| crystal | space group | case | method | remark | result |
|---|---|---|---|---|---|
| HfZrO4 | #7 | nearest-neighbor Ta(Hf)–H(i) pair, total magnetic moment 1 μB for q = -1 and 0 μB for q = -2, metastable configuration at q = -1 | hybrid DFT (HSE06) | - | (-1/-2) CTL above the VBM 4.71 eV; (-1/-2) CTL below the CBM 0.91 eV |
| HCOO adsorbate on Ru(0001) predosed with 1.3 hfac per square nanometre | - | 1.59 nm² cell, hfac: hexafluoroacetylacetonate | rev-vdW-DF2 | - | adsorbate net charge from Bader charge analysis -0.55 e; change in work function due to adsorption -0.22 eV; highest harmonic wavenumber of the adsorbate 2965 cm-1 |
| CaMgSi2O6 (amorphous) | - | reaction Si-O + NH3 → Si-NH2 + H-O of one molecule with one Si-O bond, one scissile bond of 1.65 Å chosen for a low-energy product, 4 O around the attacked Si, 1 Si and 2 Mg around the leaving O at 113° and 125° to the scissile bond | PBE0-D3(BJ) on r2SCAN+rVV10 geometries | not checked against measurements; a learned potential made the glass; other bonds change too; the search is unsure in glasses with a metal | energy of the molecular precursor state relative to the gas-phase molecule plus the empty glass -0.14 eV |
| Ir(CH2CHCHCH2)Cp adsorbed on Ir(211) precovered with 7.7 O per nm² | - | in-plane cell area 1.82 nm² | optB88-vdW//rev-vdW-DF2 | the same calculation in rev-vdW-DF2 missed its lab check on clean surfaces | formation energy (against Ir(CH2CHCHCH2)Cp(g)) -2.36 eV; adsorption energy difference from the bare surface (positive if weaker) 1.93 eV |
| monoclinic HfO2 | #14 | nearest-neighbor Ba(Hf)–Li(i) pair, charge 0, spin 1/2, about C1 symmetry, nucleus: Hf with 7 O at 2.02 to 2.22 Å, 2.17 Å from the atom with the most spin | PBEsol on HSE06 geometries | this charge is never the stable one | net spin within the atom's Voronoi cell -0.004 electrons |
| R3m-structured InGaZnO4 with 7.7×10²⁰ Sr atoms per cubic centimeter in place of 6.25% of its Zn atoms | - | crystalline, separate Ga and Zn layers, periodic dopants (q = 0, site sym. m), undoped r2SCAN cell, w/o SOC | TASK on r2SCAN geometries | not checked against measurements | folding-corrected conduction band slope dE/dk relative to the undoped band's, at the energy one electron per dopant would fill up to 0.99; Bloch character of the unfolded conduction band at the filling level for one electron per dopant atom 98 %; Sr character of the CB (at EF for 1 e⁻ per dopant) 0.2 %; projected weight of the undoped conduction band on the atom to be replaced, at the level one electron per dopant would reach 0.5 % |
| amorphous Ga-Zn mixed oxide with a molar Ga-to-Zn ratio of 1:1 | - | Zn atom (bonded to 4 O; 3.28 Å from the defect) at an O vacancy with one H 3.9 Å away (charge -1; as H on metal; the missing O was bonded to 3 Ga; the metals nearest to the vacant site are Ga at 1.3 Å, Ga at 1.5 Å, Zn at 1.8 Å, Zn at 3.2 Å and Zn at 3.3 Å) | DFT (r2SCAN) | such values missed their lab check; a learned potential made the glass; metals trap two of the electrons | ⁶⁷Zn quadrupolar coupling constant C_Q 24.7 MHz; EFG tensor asymmetry 0.08 |
| Cu2O | Pn-3m | N on O's site next to Zn on Cu's site, charge 0 | DFT (r2SCAN) | - | average net Bader charge of 3 copper atoms at a distance of 2.3 Å from the defect centre 0.50 e; Bader effective charge of an individual O atom at a distance of 2.8 Å from the defect center -1.14 e; average net Bader charge of 6 copper atoms at a distance of 3.2 Å from the defect centre 0.54 e; average net Bader charge of 5 copper atoms at a distance of 3.8 Å from the defect centre 0.55 e; average net Bader charge of 2 oxygen atoms at a distance of 4.1 Å from the defect centre -1.11 e; average net Bader charge of 3 copper atoms at a distance of 4.3 Å from the defect centre 0.55 e |
| a-InGaZnO (In:Ga:Zn = 1:4:1) | - | O atom (neighbours Ga at 1.80 Å (which has 4 O), Ga at 1.85 Å (4 O), Ga at 1.93 Å (5 O)), no defects, quench #7, broadening = 1 eV, energy calibrated to expt. ZnO peak | r2SCAN with half a core hole | not checked against measurements; a learned potential made the glass | O K-edge absorption cross section at the 1st of 3 peaks 1.45 Mb; peak absorption cross section at the oxygen K edge (2nd peak out of 3) 0.87 Mb; peak absorption cross section σ_peak at the oxygen K edge (3rd peak out of 3) 0.67 Mb |
| rock-salt ZrN | #225 | nearest-neighbor Ge(Zr)–V(Zr) pair, at the global minimum of its migration energy profile | RPBE | a rival form or path lies close; not checked against measurements | lowest eigenvalue of the elastic dipole tensor (positive for lattice expansion) -2.7 eV; middle principal value of the elastic dipole tensor Pij (positive = expands the crystal) -1.7 eV; largest principal value of the elastic dipole tensor (positive for lattice expansion) -1.7 eV |
| MoSi2 | #139 | cleavage fracture on a (001) plane decorated with Ta_Mo substitutional defects, C11b structure, 2.44 Ta per nm² or 1 per 4 primitive cells of the plane, charge-neutral cell, cleaved between atomic planes 1.33 Å apart, Si-terminated on both sides | RPBE on rescaled r2SCAN geometries | not checked against measurements | E_seg per Ta atom (bulk → relaxed cleavage surface, negative values weaken cohesion) -0.28 eV; relative change in relaxed cleavage energy compared with the pristine crystal -2.5 %; relaxed work of separation W_sep (both surfaces combined) 4.24 J/m2 |
| corundum (Al2O3) | - | Ir(i), charge -2, spin 1/2, about C1 symmetry, nucleus: Al with 4 O at 1.78 to 1.92 Å and 1 Ir at 2.21 Å, 2.21 Å from the atom with the most spin | DD-PBE0 on HSE06 geometries | a lower, rearranged state exists | ²⁷Al nuclear quadrupole coupling constant (NQCC) -19.0 MHz; net spin within the atom's Voronoi cell -0.005 electrons |
| silicon dangling bond with two N neighbors and one O neighbor, near the interface between Si(001) and Si4O5N2 | - | 1.9 Å into the amorphous Si4O5N2 from interface 1, total charge 0, reaction: Si• + H2S → Si-SH + H | HISS + transition-state theory with a kT/h prefactor | one path at one site in one model; not checked against measurements | lg(kf/s⁻¹), ZPE-corrected, at 125 °C 6.8; lg(kf/s⁻¹), ZPE-corrected, at 400 °C 9.5 |
| amorphous In-Ga-Zn oxide (In:Ga:Zn = 3:1:1) | - | O atom (bonded to 1 In, 1 Ga and 1 Zn at 1.83 to 2.08 Å), defect-free, quenched sample 8 | r2SCAN with semicore states | such values missed their lab check; a learned potential made the glass | ¹⁷O quadrupole coupling constant (C_Q) 4.74 MHz |
| BiSbTe3 | P2/m | Al on Bi's site, an ordered alloy | hybrid DFT (HSE06) | - | nearest-neighbour Al–Te distance, charge state 0 2.78 Å; off-center distance of the Al dopant, charge state 0 0.21 Å |
| the aqueous cleavage of the Si-H bond of SiH2(GeH3)-H (a cluster model of SiGe) by water (helped by H3PO4) | - | 3 further explicit waters, etchant at 1 mol/L, direct path with no adduct | ωB97M-V/SMD//B3LYP-D4 | this method missed its lab check | Gibbs free energy of activation ΔG‡ at 25 °C for the greatest climb from the reactants or any previously reached minimum 138.1 kJ/mol; common logarithm of the transition-state theory (TST) rate per bond per second in 1 molar etchant at 25 °C -11.4; log k2 (Eyring, per bond, k2 in M⁻¹ s⁻¹, 25 °C, infinite dilution) -11.4 |
| gaseous RuF2(CO)4 | - | name: tetracarbonyldifluororuthenium | G0W0@ωB97X-D3(BJ)//ωB97X-D3(BJ) | not checked against measurements | binding energy of the occupied level numbered 13 from the HOMO, degenerate sets counted once 20.7 eV; binding energy of the occupied level numbered 14 from the HOMO, degenerate sets counted once 33.0 eV; binding energy of the occupied level numbered 15 from the HOMO, degenerate sets counted once 36.4 eV |
| GaAlSb2 | #115 | As(Ga), alloy with ordered site occupancies | hybrid DFT (HSE06) | - | lowest thermodynamically stable charge state 0.00 e |
| CF3* dissociation to CF2* + F* at the (111) surface of platinum | - | - | optB88-vdW//rev-vdW-DF2 | the same calculation in rev-vdW-DF2 missed its lab check | forward activation barrier from the adsorbed reactant 0.82 eV |
| amorphous In-Ga mixed oxide with a molar In-to-Ga ratio of 1:2 | - | Ga atom (bonded to 5 O at 1.85 to 2.11 Å) (the lower in coupling of 2 such), undefected host, quenched structure no. 3 | r2SCAN with semicore states | such values missed their lab check; a learned potential made the glass | ⁷¹Ga C_Q -16.1 MHz |
| O interstitial near the amorphous SiO2/amorphous InGaZnO4 interface | - | 1.2 Å into the amorphous InGaZnO4 from interface 1, bonded to 1 In + 1 O at charge +2, bonded to 2 Ga + 1 In at charge -2 | TASK | one site in one model; a metastable level in HSE06; the defect moves or rebonds away from this site; the same calculation in HSE06 missed its lab check | thermodynamic transition level ε(0/-1) relative to the valence band maximum of amorphous InGaZnO4 1.15 eV |
| aqueous cleavage of the Si-H bond of Si(OH)-H on an edge of a ten-atom cage cut from silicon and capped with H, as on a (100) face (a cluster model of silicon) by HF with H3O⁺ | - | 3 extra explicit H2O, [preassociated etchant] = 1 M, associative mechanism | r2SCAN-D4/SMD//B3LYP-D4 | this method missed its lab check | Gibbs free energy of association of the separated reactants into the reactant complex at 25 °C 19.6 kJ/mol; Gibbs free energy difference ΔG at 25 °C of transition state 1 (Si-F formation accompanied by H transfer) with respect to the sum of the isolated reactants 48.2 kJ/mol; Gibbs free energy of the intermediate (adduct) relative to the separated reactants at 25 °C 51.7 kJ/mol; Gibbs free energy of TS2 (Si–H cleavage and 2 H transfers) relative to the separated reactants at 25 °C 61.9 kJ/mol; Gibbs free energy change from the separated reactants to the product complex at 25 °C -69.3 kJ/mol |
| B2H6 adsorbed on fluorinated bixbyite In2O3(111), with 3.4 bridging F per nm² | - | coverage 0.56 per nm², intact | ωB97M-V//r2SCAN+rVV10 | not checked against measurements; at best metastable, as a reacted form is lower in r2SCAN+rVV10 | Ead (negative values indicate attraction to the surface) -0.55 eV |
| rutile-type TiO2 with 1 substitutional Nd on the Ti sublattice and 1 interstitial H per 16-formula-unit cell | - | most stable of the configurations tested, unstressed P1 structure, axes as in ideal rutile with a ≤ b | DFT (LDA) | the same calculation in r2SCAN+rVV10 missed its lab check; the rutile cell is partly reconstructed; the rutile cell can't hold a distortion that may lower it; the cell is polar, so this may be a frozen ferroelectric's response; undoped rutile TiO2 comes out much too soft | soft phonon frequency for polarization along a 158 cm-1; soft-mode frequency ωs in the b direction 58 cm-1; soft-mode frequency ωs in the c direction 86 cm-1; Δε_soft/ε_ion along a 0.10; relative weight of the soft mode in the phonon part of the permittivity (E ∥ b) 0.12; soft-mode fraction of the ionic dielectric constant along c 0.20 |
| H in an interstitial position in amorphous In-Ga-Sn-Zn oxide (In:Ga:Sn:Zn = 2:1:1:2) | - | S3 (145-atom structural model) | DD-PBE0 + transition-state theory with r2SCAN prefactors | a learned potential made the glass; the activation energy is too high, to judge by measurements on In-Ga-Zn oxides | diffusion activation energy of the defect (charge state +1, 100–400 °C) 0.98 eV; log D0 (base 10, D0 in cm²/s) from the Arrhenius relation D = D0 exp(-Ea/kT), q = +1, 100 to 400 °C -1.6 |
| C | Fd-3m | As on C's site next to interstitial C, charge 0, spin 1/2, about Cs symmetry, nucleus: As with 5 C at 1.79 to 2.01 Å, part of the defect, 2.41 Å from the atom with the most spin | DD-PBE0 on HSE06 geometries | its atoms moved far from the named sites; the isotropic part lacks core polarization | ⁷⁵As isotropic hfcc 2.71 MHz; ⁷⁵As anisotropic HFCC (A∥ − A_iso)/2 0.70 MHz |
| CH3-precovered (5.9 nm⁻²), Si-terminated Mo3Si(110) with adsorbed MoCl5 | - | in-plane cell area 1.35 nm² | r2SCAN+rVV10//rev-vdW-DF2 | the same calculation in rev-vdW-DF2 missed its lab check on clean surfaces; the layer rearranges into a higher form than its reference, and a lower one may exist | adsorption energy, with more negative values meaning stronger binding -2.71 eV |
| a-InGaZnO4 | - | interstitial H (charge 0; as H on metal; nearest metals Zn at 1.8 Å, Ga at 2.5 Å, Ga at 2.6 Å, Ga at 2.8 Å and Zn at 2.9 Å) | hybrid DFT (HSE06) | not checked against measurements; a learned potential made the glass; the structure isn't a minimum in HSE06 | E(q) − ½[E(q−1) + E(q+1)], positive when this form is never stable, hydride only at -1 2.06 eV |
| amorphous In-Zn mixed oxide with a molar In-to-Zn ratio of 2:1 | - | O atom (bonded to 4 In at 2.14 to 2.22 Å), undefected host, quenched structure no. 8 | LAK on r2SCAN geometries | such values missed their lab check; a learned potential made the glass | ¹⁷O quadrupole coupling constant (C_Q) 2.00 MHz |
| sublimation 1/2 V2(OiPr)8(s) → VC12H28O4(g) | - | P-1 phase, molecular solid, 1 formula unit in each primitive cell | rev-vdW-DF2 | this method missed its lab check on differences between like compounds; this functional's sublimation energies depend on the pseudopotentials | sublimation energy excluding zero-point and thermal contributions 121.5 kJ/mol; latent heat of sublimation at 298 K 117.1 kJ/mol |
| antipolar orthorhombic (Pbca) HfO2 with La on 6.25% of the cation sites, compensating vacancies on 1.56% of the O sites and uncompensated vacancies on 3.12% of the O sites | - | stress-free, one quasi-random Hf30La2O61 cell | r2SCAN+rVV10 | not checked against measurements | calculated band gap (counting any defect levels) 0.69 eV |
| amorphous Ga-Zn mixed oxide with a molar Ga-to-Zn ratio of 5:1 | - | Ga atom (bonded to 4 O; 3.71 Å from the defect) at an O vacancy holding one H (charge -1; as H on metal; the missing O was bonded to 3 Ga; nearest metals Ga at 1.5 Å, Ga at 1.5 Å, Ga at 1.8 Å, Ga at 3.3 Å and Ga at 3.5 Å) | DFT (r2SCAN) | such values missed their lab check; a learned potential made the glass; metals trap two of the electrons | ⁷¹Ga C_Q 16.8 MHz; EFG tensor asymmetry 0.24 |